First-principles data

1. bare a-InGaZnO4 (amorphous InGaZnO4) surface, band of the rock of CH3 bonded to Al (mixed with the Al-C stretch of CH3 bonded to Al; the 3rd highest in wavenumber of 4 such; one mode per cell) at the reacting site before the step AlMe2* → AlMe* + Me* (earlier: AlMe3 monomer dissociates at its bond to Me), in-plane cell area of 1.2 nm²: GGA-PBEsol (remark: not checked against measurements; one small patch, and a learned potential made the glass; rough, from few k-points) I_IR per cell (in-plane, x + y) 12 km/mol
2. reaction W(C6H6)2(g) + 6 H2O(g) → W(s) + C6H6(g) + 6 CO(g) + 9 H2(g): r2SCAN+rVV10//rev-vdW-DF2 (remark: this method missed its lab check, putting depositions too far uphill) E_elec(products) − E_elec(reactants) 8.58 eV, reaction Gibbs energy at 200 °C with all gaseous species at partial pressures of 1 bar 0.84 eV, reaction Gibbs energy at 300 °C with all gaseous species at partial pressures of 1 bar -0.37 eV, reaction Gibbs energy at 400 °C with all gaseous species at partial pressures of 1 bar -1.60 eV
3. reaction Al(CH3)2Cl* → Al(CH3)Cl* + CH3* on Al/Ni-terminated NiAl(110) precovered with 2.4 dmap per nm², 1.64 nm² cell, dmap: 1-dimethylamino-2-propoxide: rev-vdW-DF2 (remark: this method missed its lab check on clean surfaces' barriers; the layer has a lower arrangement that the search missed; the barrier may be too high, as the path starts above the reactants' lowest state; the layer rearranges into a higher form than its reference, and a lower one may exist; the clean surface's cell may differ in width) ΔΔE_TS (covered − clean, each vs. gas phase) 0.57 eV
4. α-cristobalite SiO2 cut along the (101) plane and hydroxylated to 4.9 Q³ Si–OH groups per nm², etch step (*NH)SiF(CH3)2 + HF(g) + H2O(g) → *NH2 + H2O(g) + SiF2(CH3)2(g) (HF breaking the last Si-N back bond, with H2O as the proton's relay), simulation cell of 1.63 nm²: HSE06-D3(BJ)//r2SCAN+rVV10 with a CCSD(T) cluster correction (remark: not checked against measurements) E(slab with both reactants co-adsorbed) − E(slab) − ΣE(isolated molecules) -1.19 eV, reaction energy from separated reactants to separated products -0.49 eV, reaction energy from separated reactants to adsorbed products -1.41 eV, desorption energy E_des of both gas-phase products 0.91 eV
5. vapor-phase ligand metathesis of SiCl(CH2CH3)(CH3)2 with Zn(C2H5)2 giving SiCl(CH2CH3)2(CH3) and Zn(C2H5)(CH3): CCSD(T)//ωB97X-D3(BJ) (remark: not checked against measurements) Δ_rH(298 K) -8.9 kJ mol⁻¹
6. an antiparallel bilayer of CdI2-type ZnCl2 with its upper layer shifted 5/12 of the cell's long diagonal from AbC CbA stacking, sites lettered from the bottom, anions in capitals, AbC AcB is at 1/3: r2SCAN+rVV10 (remark: not checked against measurements) E_tot − E_tot(AbC AcB stacking) 5.61 meV per unit cell, interlayer spacing d (between the facing atomic planes) 3.155 angstrom, electrostatic potential jump from the vacuum below to the vacuum above -1.8 mV
7. ZrB2 in P6/mmm, No. 191, Si solute, chemical potentials bounded by the elemental phases or spontaneous vacancy formation, competing compounds not considered: RPBE on r2SCAN geometries (remark: the same calculation in r2SCAN missed its lab check; may not be converged with the cell's size; this route is in doubt) equilibrium E_a for Zr-vacancy-assisted diffusion from the ground-state site, Zr-rich 13.52 eV, equilibrium activation energy Q for diffusion via Zr vacancies in the B-rich limit, measured from its lowest-energy site 6.05 eV
8. anatase TiO2 in I41/amd, No. 141, cobalt substituting for titanium (CoTi), charge +2, spin 3/2, about C1 symmetry, nucleus: O with 1 Co at 1.83 Å and 2 Ti at 2.16 to 2.32 Å, 1.83 Å from the atom with the most spin: PBEsol on HSE06 geometries (remark: a lower, rearranged state exists; another electronic state than HSE06's) isotropic ¹⁷O HFCC -9.32 MHz, anisotropic ¹⁷O hyperfine coupling constant b (A∥ = a + 2b) -30.3 MHz, ¹⁷O quadrupole coupling constant -6.42 MHz, site spin magnetisation (Voronoi-cell integration) 0.604 electrons
9. gas-phase dissociation Hf(NMe2)3(OSiH3)⁻ → Hf(NMe2)3⁻ + SiH3O: ωB97M-V//ωB97X-D3(BJ) (remark: not checked against measurements; the ion is at best metastable) dissociation energy D_0 5.52 eV
10. fluorinated m-HfO2(-111) slab with 18.3 F atoms per nm² of surface, O atom (bonded to C, and to Hf of the surface) of intact adsorbed CoCp(CO)2, θ = 0.76 nm⁻²: r2SCAN ΔSCF on r2SCAN+rVV10 geometries (remark: not checked against measurements; the surface is metastable, as it has a lower form; a bond of the surface opens) core-level O 1s binding-energy shift (relative to O bonded to C in gaseous CoCp(CO)2) 0.58 eV, initial-state part of the O 1s shift (relative to O bonded to C in gaseous CoCp(CO)2) 1.74 eV, final-state (screening) part of the O 1s shift (relative to O bonded to C in gaseous CoCp(CO)2) -1.16 eV
11. gaseous AlCl2(NMe2), name: dichloro(dimethylamido)aluminium: binary-encounter-Bethe (BEB) theory on G0W0 levels//ωB97X-D3(BJ) (remark: not checked against measurements) electron energy at the ionization cross section maximum 70 eV
12. zinc-blende GaAs in F-43m, No. 216, complex formed by antisite gallium on the arsenic sublattice and beryllium substituting for gallium (GaAs–BeGa), charge -1, atom: Ga with 3 Ga at 2.38 Å, part of the defect: r2SCAN ΔSCF (remark: such values missed their lab check, which had only other elements; one k-point can split like atoms by about 0.3 eV; less sure, as charge may have moved towards the hole) ΔBE(Ga 2p) vs. defect-free bulk -1.04 eV, screening contribution to the Ga 2p binding-energy shift with respect to the pristine crystal -0.24 eV